Compound  System  Theory  Remark  Log10 of the forward rate constant in s⁻¹ (200 °C, per site at unit coverages)  Log10 of the forward rate constant in s⁻¹ (300 °C, per site at unit coverages)  Log10 of the forward rate constant in s⁻¹ (400 °C, per site at unit coverages)  Log10 of the backward rate constant in s⁻¹ (300 °C, per site at unit coverages)
reaction Ni(tmeda)Cl2* + SiI3* → Ni(tmeda)Cl* + SiClI3* on Si-terminated NiSi2(111)  tmeda: tetramethylethylenediamine  harmonic transition-state theory on optB88-vdW//rev-vdW-DF2  the same calculation in rev-vdW-DF2 missed its lab check on barriers; the path may rise further; only an estimate, as no saddle converged  4.0  5.4  6.3  2.1